| formula | symmetry | case | method | remark | result |
|---|---|---|---|---|---|
| antipolar o-ZrO2 (001) film (Pbca, freestanding, 6 cation layers thick) | - | a × b × c = 10.1 × 5.3 × 5.1 Å for indexing, unterminated, 1 Ge_Zr in a 53 Å² surface cell, dopants in the sub-surface cation layer | r²SCAN+rVV10 | not checked against measurements; the k-mesh can miss a band edge | ionisation energy I for the face near the dopant sites 7.65 eV; ionization energy at the surface far from the dopants 6.68 eV; depth of the conduction band minimum below the vacuum level of the face near the dopants 4.07 eV; electron affinity (E_vac − EC), far face 3.11 eV; computed bandgap energy (counting any surface states) 3.58 eV |
| InGaZnO4 (IGZO) | - | PKA on the O sublattice, layered, Ga/Zn-ordered structure, axes b < a < c, bonded to 3 In and 1 Zn, 182-atom cell at 0 K, kicked about 3° off [001], 60° from pointing at a bonded neighbour, on a line that passes 1.7 Å from the Zn atom 4.1 Å ahead, one trajectory after a recoil of 14.3 eV | HSE06 on r²SCAN geometries | not checked against measurements; may be off, as a trajectory didn't conserve energy well | maximum potential energy along the trajectory relative to the perfect crystal 11.83 eV |
| the reaction HCHO* → CH2* + O* on Si/Ti-terminated Ti5Si3(0001) | - | - | rev-vdW-DF2 | this method missed its lab check; the program warned about an electronic state | Ea from the adsorbed reactant 0.56 eV; apparent activation barrier, referenced to the gas-phase reactant -2.60 eV |
| (2×1)-reconstructed Si(100) carrying one H on every dimer atom | - | etch step (*Si)2SiI2 + I(g) → (*Si)SiI3 + *Si• (I• breaking the Si-Si back bond; once the site has reacted with 1 HI), in-plane supercell area: 1.18 nm2 | r²SCAN+rVV10 | not checked against measurements; its electronic state is in doubt; without the halogen atom's spin-orbit coupling | ΔE_rxn (separated reactants → product) -0.79 eV |
| dissociation of adsorbed SiF2CH3 into adsorbed CH3 and SiF2 on Ni/Si-terminated NiSi(010) (lattice parameters b < a < c) | - | - | optB88-vdW//rev-vdW-DF2 | the same calculation in rev-vdW-DF2 missed its lab check | Ea from the adsorbed reactant 0.97 eV |
| cubic perovskite STO | - | substitutional manganese impurity at the titanium site | hybrid DFT (HSE06) | this charge state isn't settled | nearest-neighbour Mn–O distance, charge state +3 1.83 Å; off-center displacement of Mn (charge state +3) 0.02 Å; nearest-neighbour Mn–O distance, charge state 0 1.91 Å; off-center displacement of Mn (charge state 0) 0.00 Å; nearest-neighbour Mn–O distance, charge state -1 1.93 Å; off-center displacement of Mn (charge state -1) 0.00 Å |
| C vacancy (V_C) near the SiO2/4H-SiC(1-100) interface | - | depth 0.2 Å on the 4H-SiC side of interface 1, 1O+3Si coordination | hybrid DFT (HSE06) | one site in one model; the defect moves or rebonds away from this site; its rebonding leaves an atom further out short of a bond | net magnetic moment (spin only) in charge state 0 0.00 Bohr magnetons; smallest O-Si spacing across the vacancy for defect charge 0 1.81 Å |
| non-crystalline In–Ga–Zn oxide with [In]:[Ga]:[Zn] = 2:1:3 | - | In atom (with a share of the trapped electrons; neighbours O at 2.10, 2.10 and 2.38 Å; nearest metal Zn at 2.64 Å; 1.61 Å from the defect) at an O vacancy (charge 0; the missing O was bonded to 2 In and 2 Zn; nearest metals In at 1.6 Å, Zn at 1.8 Å, In at 2.3 Å, Zn at 2.5 Å and Zn at 3.4 Å) | r²SCAN ΔSCF | not checked against measurements; a learned potential made the glass | core-electron binding energy shift ΔCEBE of In 3d from the In mean in the defect-free film -0.27 eV |
| reaction Ru(C6H6)(chd)* → Ru(C6H6)* + chd* on Ru(10-15) precovered with 5.9 NH per nm² | - | 1.69 nm² cell, chd: 1,3-cyclohexadiene | RPBE//rev-vdW-DF2 | the barrier may be far too high, as the path may not begin at the reactant's lowest pose; the layer rearranges into a higher form than its reference, and a lower one may exist; the search may have missed a lower arrangement of the layer; DFT didn't follow the whole path; it binds differently on the clean surface | ΔETS relative to the clean surface (gas-phase reference for both) 2.64 eV |
| rutile magnesium fluoride | P42/mnm, No. 136 | substitutional iridium impurity at the magnesium site | DD-RSH-CAM | - | ZPL energy for hole capture by the 0 charge state 8.79 eV; relaxation energy for hole capture in charge state 0 2.86 eV; mean phonon energy Eph for capture of a hole by the 0 charge state 52 meV; lower bound on the Huang–Rhys factor S for hole capture in charge state 0 55.5; classical hole capture barrier from the configuration coordinate diagram (initial charge 0) 3.07 eV; photoluminescence peak energy for radiative recombination of a valence-band hole with the defect in charge state 0 5.93 eV |
| AlN(10-10), with one NH2 on each top Al and one H on each top N | - | band of the wag of CH2 bonded to C and N (2 modes per cell) at the reacting site after the step N-H* + Hf(NEtMe)4 → N-Hf(NEtMe)3* + HNEtMe, 0.9 nm² cell | r²SCAN+rVV10 | not checked against measurements; noisy force constants; the product may have lower forms | infrared band strength per cell for out-of-plane polarisation 0.3 km/mol |
| ferroelectric orthorhombic hafnia | - | substitutional indium impurity at the hafnium site, +1 charge state, S = 1, near-C1 symmetry | hybrid DFT (HSE06) | a lower, rearranged state exists; the electron may be partly the host's own | net spin magnetization summed over all Hf sites -0.07 electrons; net spin magnetization summed over all In sites 0.00 electrons; net spin magnetization summed over all O sites 2.07 electrons |